Calculated properties

| compound | symmetry | system | method | remark | surface energy [J/m²] |
|---|---|---|---|---|---|
| C2 Hf1 N2 Ti3 | P4mm | (110) face, 6.5 Å thick film | r²SCAN+SOC | doubtful: it includes the strain energy of another functional's geometry | 1.49 |
| Br5 Cs1 Mg1 Rb2 | Immm | (100) face, 5.2 Å thick film | PBEsol | - | 0.14 |
| Ga3 Ge2 Sc3 Zn1 | P-62m | (10-10) face, 11.8 Å thick film | HSE06 | doubtful: it includes the strain energy of another functional's geometry | 1.00 |
| N1 Ti1 V1 | P4/nmm | (100) face, 7.5 Å thick film | rVV10 | doubtful: it includes the strain energy of another functional's geometry | 2.95 |
| Cd4ZnS4Te | R3m | (11-20) surface, 8.3 Å film | Stillinger-Weber (force field) | - | 0.79 |
| barium metaniobate | C2/m | (110) face, 10.8 Å thick film | PBEsol | - | 0.56 |
| Ag1 Cu1 In1 Pd2 | R3m | (11-20) face, 8.7 Å thick film | HSEsol | doubtful: it includes the strain energy of another functional's geometry | 0.70 |
| La1 Ni4 Sn2 Y1 | P-6m2 | (11-20) face, 6.5 Å thick film | PBEsol | - | 1.43 |
| strontium nickelate | P63mc | (10-10) face, 18.5 Å thick film | HSE06 | - | 0.63 |
| B6 Hf1 V2 | P6/mmm | (10-10) face, 13.7 Å thick film | mBEEF | doubtful: it includes the strain energy of another functional's geometry | 3.47 |
| Ag3 Cu2 | I4/mmm | (110) face, 7.9 Å thick film | LDA | doubtful: it includes the strain energy of another functional's geometry | 1.43 |
| BaIrP | Cmce | (001) surface, 3.8 Å film | r2SCAN | - | 1.18 |
| Ba3 Ge2 In2 | Immm | (100) face, 11.2 Å thick film | r2SCAN | - | 0.74 |
| Cu2 Hg1 S2 Se2 Si1 | Fmm2 | (110) face, 5.6 Å thick film | PBEsol | - | 0.36 |
| Bi2 Ti1 | Fddd | (100) face, 7.2 Å thick film | rev-vdW-DF2 | doubtful: it includes the strain energy of another functional's geometry | 0.81 |
| CoGa2Al6 | Immm | (110) surface, 13.5 Å film | LDA | doubtful: it includes the strain energy of another functional's geometry | 1.07 |
| Au1 Cs1 P1 Rb1 | Ama2 | (010) face, 11.4 Å thick film | PET-MAD-S 1.6 (machine-learned potential) | - | 0.45 |
| In3 Sr4 Zn1 | P4/mmm | (110) face, 5.6 Å thick film | MACE-MPA-0 (machine-learned potential) | - | 0.43 |
| Ti3Ir2In3 | P-62m | (10-10) surface, 19.0 Å film | PET-MAD-S 1.6 (machine-learned potential) | - | 1.94 |
| La4 Se5 Y1 | I4/mmm | (110) face, 8.9 Å thick film | PBEsol | - | 0.55 |
| Bi1 Ca1 Rh1 | Pnma | (110) face, 7.9 Å thick film | r2SCAN | - | 1.02 |
| Sn2Te5 | C2/m | (100) surface, 17.5 Å film | HSE06 | - | 0.06 |
| Mn2As | F-43m | (110) surface, 7.7 Å film | PBEsol | doubtful | 1.88 |
| Ru5 Si4 Ta1 | P4/mmm | (101) face, 5.7 Å thick film | MACE-MPA-0 (machine-learned potential) | - | 2.50 |